CeSCl (Pbca): calculated and measured properties

Density: measured: 4.33 g/cm³ (orthorhombic, α-CeSI type, X-ray density, X-ray powder diffraction) | calculated: HSE06+D3 4.41 g/cm³; r2SCAN+rVV10 4.29 g/cm³